Relaxed structures from a DFT study of interstitial Mn inside the layer in free-standing monolayer 2H-MoTe2

They can include metastable forms and reference structures, such as a clean host or a free molecule. Learned potentials proposed many of the starting structures, and made any amorphous part.

A slab (MnMo36Te72, charge -2, net moment 3 μB), relaxed in HSE06:
109
Lattice="21.0747 0 0 -10.5374 18.2512 0 0 0 20" pbc="T T F"
Te -1.756 5.236 8.141
Te 15.788 5.295 8.116
Te 1.608 17.142 8.111
Te 8.948 17.102 8.143
Te -8.643 17.161 8.132
Te 3.513 2 8.228
Te 7.026 2.027 8.208
Te 10.547 2.014 8.217
Te 17.561 2.274 8.211
Te 1.727 5.076 8.229
Te 5.253 5.063 8.22
Te 8.781 5.065 8.226
Te 12.307 5.075 8.22
Te 3.511 8.11 8.212
Te 7.018 8.11 8.215
Te 10.532 8.112 8.212
Te -3.503 8.199 8.214
Te 0.012 8.165 8.203
Te 14.032 8.176 8.211
Te 1.741 11.144 8.201
Te 8.794 11.149 8.222
Te 12.313 11.15 8.197
Te -5.257 11.173 8.199
Te -1.763 11.172 8.197
Te 5.258 11.158 8.226
Te 10.623 14.142 8.185
Te -6.977 14.168 8.216
Te -3.507 14.183 8.196
Te -0.047 14.154 8.205
Te 3.429 14.155 8.188
Te 7.045 14.19 8.234
Te -5.228 17.215 8.201
Te -1.781 17.222 8.219
Te -0.025 1.979 8.301
Te 14.114 1.975 8.302
Te 5.219 17.139 8.257
Mo 7.025 0.002 10
Mn 18.813 0.613 10.001
Mo 16.071 0.897 10.001
Mo 1.768 3.041 10
Mo 5.281 3.03 10
Mo 8.787 3.021 10
Mo 12.282 3.047 10
Mo -1.723 3.354 10
Mo 15.82 3.47 10
Mo 3.499 6.091 10
Mo 7.015 6.082 10
Mo 10.551 6.087 10
Mo -3.527 6.188 10
Mo -0.035 6.171 10
Mo 14.047 6.163 10
Mo 1.76 9.141 10
Mo 5.261 9.12 10
Mo 8.782 9.112 10
Mo 12.28 9.149 10
Mo -5.271 9.177 10
Mo -1.738 9.181 10
Mo -7.002 12.143 10
Mo -0.018 12.145 10
Mo 7.032 12.149 10
Mo 10.593 12.139 10
Mo -3.508 12.176 10
Mo 3.459 12.152 10
Mo 5.173 15.055 10
Mo 8.913 15.073 10
Mo -8.707 15.189 10
Mo -5.222 15.193 10
Mo -1.778 15.179 10
Mo 1.66 15.19 10
Mo 3.221 17.984 10
Mo -10.265 18.07 10
Mo -6.966 18.18 10
Mo -0.017 18.221 10
Te -0.025 1.979 11.699
Te 14.114 1.975 11.698
Te 5.219 17.139 11.743
Te 3.513 2 11.771
Te 7.026 2.027 11.791
Te 10.547 2.014 11.783
Te 17.561 2.274 11.79
Te 1.727 5.076 11.771
Te 5.253 5.063 11.78
Te 8.781 5.065 11.774
Te 12.307 5.075 11.78
Te 3.511 8.11 11.787
Te 7.018 8.11 11.785
Te 10.532 8.112 11.788
Te -3.503 8.199 11.786
Te 0.012 8.165 11.797
Te 14.032 8.177 11.789
Te 1.741 11.144 11.799
Te 8.794 11.149 11.777
Te 12.313 11.15 11.803
Te -5.257 11.173 11.8
Te -1.763 11.172 11.802
Te 5.258 11.158 11.774
Te 10.623 14.142 11.815
Te -6.977 14.168 11.783
Te -3.507 14.183 11.804
Te -0.047 14.154 11.795
Te 3.429 14.154 11.812
Te 7.045 14.19 11.766
Te -5.228 17.215 11.799
Te -1.781 17.222 11.78
Te -1.756 5.237 11.859
Te 15.788 5.295 11.884
Te 1.608 17.142 11.889
Te 8.948 17.101 11.858
Te -8.643 17.161 11.868

A slab (MnMo36Te72, charge -2, net moment 1 μB), relaxed in HSE06:
109
Lattice="21.0747 0 0 -10.5374 18.2512 0 0 0 20" pbc="T T F"
Te 3.607 1.96 8.148
Te -1.796 5.247 8.094
Te 10.644 14.148 8.148
Te -8.638 17.155 8.11
Te 5.096 17.183 8.093
Te 7.058 2.021 8.21
Te 10.526 2.028 8.202
Te 14.013 2.023 8.214
Te 5.248 5.051 8.228
Te 8.771 5.077 8.207
Te 12.283 5.076 8.227
Te 15.792 5.105 8.213
Te 3.505 8.113 8.198
Te 7.013 8.119 8.229
Te 10.526 8.118 8.207
Te 14.044 8.122 8.202
Te -3.526 8.173 8.224
Te -0.005 8.174 8.191
Te 12.317 11.129 8.21
Te -5.255 11.161 8.196
Te -1.758 11.177 8.194
Te 1.75 11.157 8.225
Te 5.264 11.16 8.198
Te 8.787 11.181 8.229
Te -6.972 14.161 8.215
Te -3.489 14.182 8.201
Te -0.021 14.186 8.194
Te 3.457 14.169 8.191
Te -5.212 17.209 8.215
Te -1.755 17.223 8.197
Te 1.696 17.22 8.224
Te 0.051 2.075 8.304
Te 17.508 2.061 8.257
Te 1.698 5.064 8.285
Te 7.002 14.249 8.285
Te 8.766 17.17 8.305
Mo 10.492 0.005 9.997
Mn 19.309 1.02 10.005
Mo 1.993 2.959 10
Mo 5.295 2.988 9.998
Mo 12.262 3.031 9.998
Mo 8.795 3.051 9.997
Mo 15.727 3.089 10
Mo -1.843 3.446 10.001
Mo -3.513 6.147 9.999
Mo 3.508 6.118 9.998
Mo 7.018 6.071 9.997
Mo 10.516 6.097 9.997
Mo 14.045 6.117 9.998
Mo -0.136 6.198 9.999
Mo 1.759 9.124 9.998
Mo 5.239 9.143 9.998
Mo 8.789 9.138 9.997
Mo 12.292 9.109 9.997
Mo -1.744 9.189 9.998
Mo 15.78 9.164 9.997
Mo -6.995 12.139 9.998
Mo -3.503 12.168 9.997
Mo -0.026 12.183 9.997
Mo 3.515 12.166 9.998
Mo 6.993 12.155 9.998
Mo 10.598 12.172 9.998
Mo 8.972 15.046 10
Mo -8.711 15.189 9.999
Mo -5.219 15.181 9.998
Mo -1.752 15.201 9.997
Mo 1.707 15.169 9.998
Mo 5.103 15.271 9.999
Mo -10.208 18.061 10.001
Mo 6.631 18.127 10.001
Mo -6.972 18.201 9.999
Mo -3.474 18.241 9.998
Mo 3.457 18.219 9.999
Te 0.053 2.075 11.699
Te 17.506 2.062 11.746
Te 1.699 5.065 11.713
Te 7.001 14.247 11.714
Te 8.766 17.168 11.699
Te 7.059 2.021 11.785
Te 10.525 2.028 11.793
Te 14.011 2.023 11.783
Te 5.249 5.052 11.768
Te 8.771 5.077 11.787
Te 12.282 5.077 11.769
Te 15.791 5.106 11.785
Te 3.505 8.114 11.798
Te 7.013 8.119 11.766
Te 10.526 8.117 11.788
Te 14.044 8.122 11.793
Te -3.527 8.174 11.772
Te -0.005 8.176 11.806
Te 12.318 11.128 11.785
Te -5.255 11.161 11.798
Te -1.758 11.178 11.8
Te 1.75 11.157 11.77
Te 5.263 11.16 11.798
Te 8.787 11.18 11.767
Te -6.97 14.16 11.781
Te -3.489 14.182 11.794
Te -0.021 14.186 11.8
Te 3.455 14.168 11.805
Te -5.211 17.208 11.781
Te -1.755 17.222 11.798
Te 1.694 17.219 11.773
Te 3.609 1.96 11.85
Te -1.796 5.25 11.906
Te 10.645 14.146 11.851
Te -8.635 17.153 11.89
Te 5.093 17.182 11.907

A slab (MnMo36Te72, charge -2, net moment 5 μB), relaxed in HSE06:
109
Lattice="21.0747 0 0 -10.5374 18.2512 0 0 0 20" pbc="T T F"
Te -1.752 5.23 8.135
Te 15.783 5.295 8.117
Te 1.601 17.137 8.108
Te 8.957 17.092 8.138
Te -8.638 17.159 8.132
Te 3.511 2.003 8.225
Te 7.025 2.027 8.21
Te 10.544 2.008 8.217
Te 17.556 2.276 8.228
Te 1.726 5.073 8.23
Te 5.255 5.062 8.221
Te 8.784 5.063 8.225
Te 12.315 5.076 8.228
Te 3.511 8.106 8.211
Te 7.019 8.109 8.217
Te 10.533 8.112 8.213
Te -3.504 8.191 8.224
Te 0.01 8.162 8.202
Te 14.034 8.185 8.202
Te 1.737 11.137 8.202
Te 12.315 11.15 8.2
Te -5.255 11.175 8.198
Te -1.764 11.17 8.195
Te 5.255 11.155 8.227
Te 8.792 11.151 8.223
Te 3.422 14.144 8.175
Te 10.63 14.138 8.182
Te -6.974 14.167 8.214
Te -3.508 14.182 8.197
Te -0.047 14.152 8.211
Te 7.04 14.196 8.241
Te -5.229 17.216 8.203
Te -1.787 17.22 8.214
Te -0.026 1.972 8.302
Te 14.104 1.965 8.297
Te 5.209 17.137 8.256
Mo 7.026 0.001 10
Mn 18.851 0.6 9.999
Mo 16.048 0.886 9.999
Mo 1.766 3.037 10
Mo 5.277 3.029 10
Mo 8.785 3.021 10
Mo 12.282 3.034 10
Mo -1.72 3.352 9.999
Mo 15.793 3.461 9.999
Mo 3.499 6.09 10
Mo 7.019 6.079 10
Mo 10.549 6.088 10
Mo -3.517 6.167 10
Mo -0.038 6.169 10
Mo 14.061 6.187 10
Mo 1.76 9.134 10
Mo 5.259 9.117 10
Mo 8.782 9.115 10
Mo 12.285 9.146 10
Mo -5.279 9.183 10
Mo -1.735 9.183 10
Mo -6.998 12.147 10.001
Mo -0.022 12.139 10.001
Mo 7.028 12.148 10
Mo 10.593 12.139 10
Mo -3.507 12.173 10.001
Mo 3.454 12.15 10
Mo 5.143 15.047 10
Mo 8.925 15.071 10
Mo -8.703 15.186 10
Mo -5.225 15.193 10.001
Mo -1.781 15.184 10.001
Mo 1.673 15.184 10
Mo 3.203 17.985 10
Mo -10.268 18.061 10
Mo -6.967 18.188 10
Mo -0.027 18.207 10
Te -0.027 1.972 11.697
Te 14.104 1.965 11.702
Te 5.21 17.138 11.743
Te 3.511 2.003 11.774
Te 7.025 2.027 11.791
Te 10.544 2.008 11.783
Te 17.556 2.276 11.771
Te 1.726 5.073 11.77
Te 5.255 5.062 11.779
Te 8.784 5.063 11.776
Te 12.315 5.076 11.771
Te 3.511 8.106 11.789
Te 7.019 8.109 11.784
Te 10.533 8.112 11.787
Te -3.504 8.19 11.776
Te 0.01 8.161 11.798
Te 14.034 8.185 11.798
Te 1.737 11.137 11.799
Te 12.315 11.149 11.801
Te -5.255 11.174 11.803
Te -1.764 11.169 11.806
Te 5.255 11.155 11.774
Te 8.792 11.151 11.778
Te 3.423 14.144 11.825
Te 10.63 14.138 11.818
Te -6.974 14.168 11.787
Te -3.508 14.182 11.804
Te -0.047 14.152 11.79
Te 7.04 14.196 11.759
Te -5.229 17.217 11.798
Te -1.787 17.22 11.786
Te -1.752 5.23 11.864
Te 15.783 5.295 11.882
Te 1.601 17.137 11.892
Te 8.956 17.092 11.861
Te -8.639 17.16 11.867

A slab (MnMo36Te72, charge -2, net moment 1 μB), relaxed in HSE06:
109
Lattice="21.0747 0 0 -10.5374 18.2512 0 0 0 20" pbc="T T F"
Te -1.753 5.231 8.137
Te 15.784 5.32 8.122
Te 1.603 17.102 8.102
Te 8.939 17.097 8.131
Te -8.647 17.169 8.123
Te 3.518 2.013 8.215
Te 7.047 2.022 8.202
Te 17.518 2.294 8.209
Te 1.748 5.063 8.218
Te 5.283 5.057 8.233
Te 8.815 5.058 8.225
Te 12.324 5.152 8.175
Te 0.02 8.144 8.217
Te 3.525 8.098 8.208
Te 7.034 8.107 8.212
Te 10.535 8.134 8.217
Te -3.506 8.205 8.21
Te 14.037 8.212 8.201
Te 1.745 11.129 8.202
Te 5.264 11.144 8.229
Te -5.261 11.185 8.201
Te -1.766 11.161 8.194
Te 8.794 11.158 8.214
Te 12.309 11.167 8.194
Te -0.057 14.14 8.224
Te 3.43 14.129 8.169
Te 10.625 14.149 8.186
Te -6.985 14.174 8.204
Te -3.523 14.176 8.192
Te 7.035 14.191 8.244
Te -5.239 17.225 8.223
Te -1.806 17.195 8.185
Te -0.047 1.971 8.313
Te 10.598 1.976 8.286
Te 14.092 1.976 8.312
Te 5.205 17.135 8.256
Mo 7.043 0.002 10
Mn 18.754 0.575 10
Mo 16.041 0.896 10
Mo 1.781 3.043 10
Mo 5.287 3.008 10
Mo 8.778 3.024 10
Mo 12.324 3.209 10
Mo -1.757 3.356 10
Mo 15.792 3.491 10
Mo -0.006 6.123 10
Mo 3.504 6.081 10
Mo 7.052 6.085 10
Mo 10.574 6.109 10
Mo -3.514 6.197 10
Mo 14.058 6.218 10
Mo 1.779 9.124 10
Mo 5.271 9.101 10
Mo 8.781 9.133 10
Mo -5.272 9.192 10
Mo -1.745 9.17 10
Mo 12.288 9.174 10
Mo -0.024 12.114 10
Mo 3.465 12.142 10
Mo 7.038 12.142 10
Mo 10.587 12.148 10
Mo -7.012 12.163 10
Mo -3.508 12.174 10
Mo 5.142 15.043 10
Mo 8.916 15.082 10
Mo -8.7 15.201 10
Mo -5.244 15.178 10
Mo -1.817 15.184 10
Mo 1.691 15.153 10
Mo 3.201 17.934 10
Mo -10.277 18.038 10
Mo -0.048 18.075 10
Mo -7 18.224 10
Te -0.047 1.971 11.687
Te 10.598 1.976 11.714
Te 14.091 1.976 11.688
Te 5.205 17.135 11.744
Te 3.518 2.013 11.785
Te 7.047 2.022 11.798
Te 17.518 2.294 11.791
Te 1.748 5.063 11.782
Te 5.283 5.057 11.767
Te 8.815 5.058 11.775
Te 12.324 5.152 11.825
Te 0.019 8.144 11.783
Te 3.525 8.098 11.792
Te 7.035 8.107 11.788
Te 10.535 8.134 11.783
Te -3.506 8.205 11.789
Te 14.037 8.212 11.799
Te 1.745 11.129 11.797
Te 5.264 11.144 11.771
Te -5.261 11.185 11.799
Te -1.766 11.161 11.806
Te 8.794 11.158 11.786
Te 12.309 11.167 11.805
Te -0.057 14.14 11.775
Te 3.43 14.129 11.831
Te 10.625 14.149 11.814
Te -6.985 14.174 11.796
Te -3.523 14.176 11.808
Te 7.035 14.191 11.756
Te -5.239 17.225 11.777
Te -1.806 17.194 11.815
Te -1.753 5.231 11.862
Te 15.784 5.32 11.878
Te 1.602 17.102 11.898
Te 8.939 17.097 11.869
Te -8.647 17.169 11.877

A slab (MnMo36Te72, charge -1, net moment 2 μB), relaxed in HSE06:
109
Lattice="21.0747 0 0 -10.5374 18.2512 0 0 0 20" pbc="T T F"
Te -1.755 5.231 8.141
Te 15.787 5.303 8.116
Te 1.608 17.144 8.111
Te 8.952 17.089 8.132
Te -8.638 17.161 8.123
Te 3.511 2.015 8.218
Te 7.025 2.033 8.206
Te 10.543 2.017 8.216
Te 17.541 2.278 8.197
Te 1.742 5.067 8.215
Te 5.261 5.068 8.221
Te 8.784 5.069 8.223
Te 12.304 5.079 8.217
Te 0.017 8.148 8.214
Te 3.516 8.108 8.209
Te 7.023 8.112 8.212
Te 10.533 8.114 8.211
Te -3.504 8.2 8.207
Te 14.031 8.178 8.21
Te 1.743 11.139 8.2
Te 8.796 11.148 8.22
Te 12.314 11.149 8.195
Te -5.256 11.172 8.201
Te -1.761 11.167 8.198
Te 5.259 11.154 8.226
Te 10.631 14.139 8.187
Te -6.974 14.165 8.21
Te -3.508 14.186 8.197
Te -0.046 14.153 8.207
Te 3.431 14.152 8.185
Te 7.044 14.183 8.234
Te -5.236 17.226 8.21
Te -1.783 17.226 8.218
Te -0.042 1.967 8.309
Te 14.105 1.982 8.302
Te 5.22 17.141 8.256
Mo 7.025 0.011 10
Mn 18.776 0.569 9.998
Mo 16.064 0.902 10
Mo 1.773 3.048 10
Mo 5.274 3.031 10
Mo 8.782 3.027 10
Mo 12.275 3.054 10
Mo -1.754 3.348 10
Mo 15.82 3.475 10
Mo -0.008 6.127 10
Mo 3.495 6.087 10
Mo 7.022 6.086 10
Mo 10.551 6.09 10
Mo -3.524 6.194 10
Mo 14.045 6.162 10
Mo 1.77 9.134 10
Mo 5.264 9.114 10
Mo 8.784 9.114 10
Mo -5.269 9.173 10
Mo -1.745 9.17 10
Mo 12.28 9.15 10
Mo -7.004 12.146 10
Mo -0.016 12.139 10
Mo 7.035 12.143 10
Mo 10.594 12.137 10
Mo -3.506 12.175 10
Mo 3.461 12.15 10
Mo 5.173 15.053 10
Mo 8.915 15.071 10
Mo -8.696 15.193 10
Mo -5.233 15.192 10
Mo -1.779 15.185 10
Mo 1.667 15.19 10
Mo -10.266 18.037 9.999
Mo 3.221 17.987 10
Mo -6.988 18.218 10
Mo -0.018 18.225 10
Te -0.042 1.967 11.69
Te 14.105 1.982 11.698
Te 5.22 17.141 11.743
Te 3.511 2.015 11.782
Te 7.025 2.033 11.794
Te 10.543 2.017 11.784
Te 17.541 2.277 11.802
Te 1.742 5.067 11.785
Te 5.261 5.068 11.779
Te 8.783 5.069 11.777
Te 12.304 5.079 11.783
Te 0.017 8.148 11.786
Te 3.516 8.108 11.791
Te 7.023 8.112 11.788
Te 10.533 8.114 11.79
Te -3.504 8.2 11.793
Te 14.031 8.178 11.79
Te 1.743 11.139 11.8
Te 8.796 11.148 11.781
Te 12.314 11.149 11.805
Te -5.256 11.173 11.8
Te -1.761 11.167 11.802
Te 5.259 11.154 11.774
Te 10.63 14.139 11.813
Te -6.975 14.165 11.79
Te -3.508 14.186 11.804
Te -0.046 14.153 11.793
Te 3.431 14.152 11.815
Te 7.045 14.184 11.766
Te -5.236 17.226 11.79
Te -1.783 17.226 11.782
Te -1.755 5.231 11.859
Te 15.787 5.303 11.884
Te 1.608 17.144 11.889
Te 8.951 17.089 11.866
Te -8.639 17.162 11.877

A slab (MnMo36Te72, charge -1, net moment 2 μB), relaxed in HSE06:
109
Lattice="21.0747 0 0 -10.5374 18.2512 0 0 0 20" pbc="T T F"
Te -1.746 5.247 8.141
Te 15.799 5.282 8.118
Te 1.604 17.135 8.112
Te -8.652 17.162 8.125
Te 3.516 2 8.231
Te 7.031 2.023 8.206
Te 10.554 2.006 8.216
Te 17.576 2.278 8.191
Te 1.739 5.078 8.223
Te 5.261 5.057 8.218
Te 8.787 5.056 8.225
Te 12.313 5.058 8.219
Te 3.514 8.102 8.211
Te 7.023 8.1 8.213
Te 10.534 8.097 8.207
Te -3.505 8.197 8.211
Te 0.016 8.164 8.203
Te 14.031 8.162 8.216
Te 1.738 11.136 8.199
Te 5.252 11.138 8.221
Te 8.794 11.138 8.229
Te 12.306 11.141 8.199
Te -5.263 11.168 8.197
Te -1.767 11.168 8.2
Te -0.052 14.147 8.204
Te 3.422 14.137 8.188
Te 10.617 14.144 8.167
Te -6.989 14.168 8.226
Te -3.514 14.18 8.195
Te 7.024 14.156 8.223
Te -5.232 17.216 8.201
Te -1.784 17.218 8.22
Te -0.02 2 8.295
Te 14.135 1.962 8.301
Te 5.189 17.113 8.25
Te 8.879 17.132 8.284
Mo 7.021 0.001 10
Mn 18.82 0.714 9.999
Mo 16.098 0.865 10
Mo 1.769 3.048 10
Mo 5.287 3.026 10
Mo 8.794 3.014 10
Mo 12.297 3.03 10
Mo -1.727 3.365 10
Mo 15.845 3.446 10
Mo 3.506 6.084 10
Mo 7.022 6.074 10
Mo 10.558 6.075 10
Mo 14.055 6.136 10
Mo -3.521 6.185 10
Mo -0.019 6.167 10
Mo 1.763 9.136 10
Mo 5.264 9.108 10
Mo 8.788 9.096 10
Mo 12.272 9.137 10
Mo -5.271 9.172 10
Mo -1.74 9.173 10
Mo -0.019 12.139 10
Mo 3.459 12.136 10
Mo 7.018 12.132 10
Mo 14.064 12.134 10
Mo -3.518 12.172 10
Mo 10.59 12.154 10
Mo 5.169 15.036 10
Mo 8.893 15.019 10
Mo -8.738 15.197 10
Mo -5.228 15.196 10
Mo -1.783 15.174 10
Mo 1.66 15.182 10
Mo 3.225 17.974 10
Mo -10.257 18.094 10
Mo -6.98 18.176 10
Mo -0.015 18.216 10
Te -0.02 2 11.706
Te 14.135 1.962 11.699
Te 5.189 17.113 11.749
Te 8.878 17.133 11.715
Te 3.516 2 11.77
Te 7.031 2.023 11.794
Te 10.554 2.006 11.784
Te 17.576 2.278 11.808
Te 1.739 5.078 11.777
Te 5.261 5.057 11.782
Te 8.787 5.056 11.775
Te 12.313 5.058 11.781
Te 3.514 8.102 11.789
Te 7.023 8.1 11.787
Te 10.534 8.097 11.793
Te -3.505 8.197 11.789
Te 0.016 8.164 11.798
Te 14.031 8.162 11.784
Te 1.738 11.136 11.802
Te 5.252 11.138 11.779
Te 8.794 11.138 11.771
Te 12.306 11.141 11.801
Te -5.263 11.168 11.803
Te -1.767 11.168 11.801
Te -0.052 14.147 11.796
Te 3.422 14.137 11.812
Te 10.617 14.144 11.834
Te -6.989 14.168 11.775
Te -3.514 14.18 11.805
Te 7.024 14.156 11.777
Te -5.232 17.216 11.799
Te -1.784 17.218 11.78
Te -1.746 5.247 11.859
Te 15.799 5.282 11.883
Te 1.604 17.135 11.888
Te -8.651 17.162 11.875

A slab (MnMo36Te72, charge -2, net moment 5 μB), relaxed in HSE06:
109
Lattice="21.0747 0 0 -10.5374 18.2512 0 0 0 20" pbc="T T F"
Te -1.756 5.259 8.092
Te -8.614 17.141 8.09
Te 5.103 17.141 8.09
Te 3.538 1.984 8.232
Te 7.036 2.024 8.206
Te 10.527 2.024 8.206
Te 14.025 1.985 8.231
Te 1.734 5.116 8.226
Te 5.257 5.063 8.225
Te 8.782 5.069 8.219
Te 12.306 5.063 8.226
Te 15.829 5.116 8.227
Te 3.516 8.124 8.207
Te 7.025 8.112 8.218
Te 10.538 8.112 8.218
Te 14.048 8.124 8.207
Te -3.516 8.181 8.212
Te 0.004 8.181 8.212
Te 5.26 11.145 8.206
Te 12.304 11.145 8.207
Te -5.257 11.159 8.209
Te -1.756 11.18 8.198
Te 1.745 11.159 8.209
Te 8.782 11.167 8.226
Te -6.965 14.156 8.212
Te -3.488 14.181 8.198
Te -0.023 14.181 8.197
Te 3.454 14.156 8.212
Te 6.975 14.192 8.229
Te 10.589 14.192 8.228
Te -5.204 17.204 8.21
Te -1.756 17.225 8.21
Te 1.693 17.205 8.21
Te 0.037 2.049 8.286
Te 17.525 2.049 8.286
Te 8.782 17.191 8.286
Mo 7.053 -0.001 10
Mo 10.509 -0.001 10
Mn 19.318 1.011 9.999
Mo 5.297 3.021 10
Mo 8.782 3.035 10
Mo 12.266 3.021 10
Mo 1.836 3.095 10
Mo 15.726 3.094 10
Mo -1.756 3.463 10
Mo 3.508 6.118 10
Mo 7.022 6.083 10
Mo 10.541 6.083 10
Mo 14.056 6.118 10
Mo -3.447 6.177 10
Mo -0.064 6.177 10
Mo 5.264 9.129 10
Mo 8.782 9.129 10
Mo 12.299 9.128 10
Mo -5.281 9.151 10
Mo -1.756 9.191 10
Mo 1.77 9.151 10
Mo -7.008 12.142 10
Mo 3.497 12.142 10
Mo -3.497 12.175 10
Mo -0.014 12.175 10
Mo 6.993 12.153 10
Mo 10.571 12.153 10
Mo 8.782 15.112 10
Mo -8.666 15.219 10
Mo -5.209 15.176 10
Mo -1.756 15.192 10
Mo 1.698 15.176 10
Mo 5.154 15.219 10
Mo -10.17 18.036 10
Mo 6.658 18.036 10
Mo -6.974 18.142 10
Mo 3.463 18.143 10
Te 0.037 2.049 11.714
Te 17.526 2.049 11.714
Te 8.782 17.191 11.714
Te 3.538 1.984 11.768
Te 7.036 2.024 11.793
Te 10.526 2.024 11.793
Te 14.024 1.985 11.769
Te 1.734 5.116 11.774
Te 5.257 5.063 11.774
Te 8.782 5.069 11.781
Te 12.306 5.063 11.774
Te 15.829 5.116 11.774
Te 3.516 8.124 11.793
Te 7.025 8.112 11.782
Te 10.538 8.112 11.782
Te 14.048 8.124 11.793
Te -3.516 8.181 11.789
Te 0.005 8.181 11.788
Te 5.26 11.145 11.793
Te 12.304 11.145 11.793
Te -5.257 11.159 11.791
Te -1.756 11.18 11.802
Te 1.746 11.159 11.791
Te 8.782 11.167 11.774
Te -6.965 14.156 11.788
Te -3.488 14.181 11.802
Te -0.023 14.181 11.802
Te 3.454 14.156 11.788
Te 6.975 14.192 11.771
Te 10.588 14.192 11.772
Te -5.204 17.204 11.79
Te -1.756 17.225 11.79
Te 1.692 17.204 11.789
Te -1.756 5.26 11.908
Te -8.614 17.141 11.91
Te 5.102 17.141 11.91

A slab (MnMo36Te72, charge -2, net moment 3 μB), relaxed in HSE06:
109
Lattice="21.0747 0 0 -10.5374 18.2512 0 0 0 20" pbc="T T F"
Te -8.709 17.107 8.029
Te -1.741 5.261 8.103
Te 5.133 17.152 8.092
Te 7.024 2.021 8.242
Te 10.527 2.019 8.208
Te 14.038 1.986 8.234
Te 1.765 5.11 8.224
Te 5.27 5.139 8.163
Te 8.774 5.075 8.224
Te 12.303 5.058 8.228
Te 15.826 5.113 8.22
Te 3.52 8.143 8.216
Te 7.032 8.13 8.211
Te 10.538 8.106 8.21
Te 14.047 8.124 8.212
Te -3.516 8.178 8.215
Te 0.015 8.179 8.213
Te 12.297 11.137 8.204
Te -5.262 11.17 8.208
Te -1.752 11.184 8.204
Te 1.754 11.172 8.2
Te 5.261 11.153 8.199
Te 8.776 11.154 8.227
Te -7.012 14.17 8.233
Te -3.498 14.195 8.203
Te -0.008 14.187 8.204
Te 3.491 14.173 8.23
Te 6.998 14.174 8.203
Te 10.545 14.158 8.204
Te -5.223 17.22 8.236
Te -1.723 17.209 8.173
Te 1.711 17.213 8.205
Te 3.581 1.959 8.291
Te 0.046 2.054 8.272
Te 17.545 2.071 8.276
Te 8.768 17.179 8.291
Mn 19.334 1.01 10
Mo 8.802 3.045 10
Mo 12.277 3.012 10
Mo 1.816 3.101 10
Mo 15.754 3.096 10
Mo 5.317 3.202 10
Mo -1.744 3.445 10
Mo 3.538 6.129 10
Mo 7.008 6.115 10
Mo 10.54 6.09 10
Mo 14.06 6.111 10
Mo -3.461 6.164 10
Mo -0.028 6.169 10
Mo 8.788 9.123 10
Mo 12.288 9.125 10
Mo -5.28 9.159 10
Mo -1.75 9.183 10
Mo 1.769 9.174 10
Mo 5.28 9.152 10
Mo 3.508 12.143 10
Mo 14.048 12.134 10
Mo -3.501 12.18 10
Mo 0.003 12.176 10
Mo 6.989 12.167 10
Mo 10.559 12.151 10
Mo 8.772 15.084 10
Mo -5.233 15.175 10
Mo -1.743 15.205 10
Mo 1.722 15.198 10
Mo 5.251 15.216 10
Mo 12.28 15.206 10
Mo -10.183 18.038 10
Mo -7.132 18.019 10
Mo 3.481 18.142 10
Mo 6.667 18.089 10
Mo -3.4 18.19 10
Mo -0.017 18.235 10
Te 3.581 1.959 11.709
Te 0.046 2.054 11.727
Te 17.545 2.071 11.724
Te 8.768 17.18 11.709
Te 7.024 2.021 11.758
Te 10.527 2.019 11.792
Te 14.038 1.987 11.766
Te 1.765 5.11 11.776
Te 5.27 5.139 11.837
Te 8.774 5.075 11.775
Te 12.303 5.058 11.771
Te 15.825 5.113 11.779
Te 3.52 8.143 11.784
Te 7.032 8.129 11.788
Te 10.538 8.106 11.789
Te 14.047 8.124 11.788
Te -3.516 8.178 11.784
Te 0.015 8.18 11.787
Te 12.297 11.137 11.796
Te -5.262 11.17 11.792
Te -1.752 11.184 11.795
Te 1.754 11.172 11.799
Te 5.261 11.153 11.801
Te 8.776 11.154 11.772
Te -7.012 14.17 11.766
Te -3.498 14.195 11.796
Te -0.008 14.187 11.796
Te 3.491 14.173 11.77
Te 6.998 14.174 11.797
Te 10.545 14.158 11.796
Te -5.223 17.22 11.764
Te -1.723 17.209 11.827
Te 1.711 17.213 11.795
Te -1.741 5.261 11.897
Te 5.133 17.152 11.908
Te -8.709 17.107 11.971
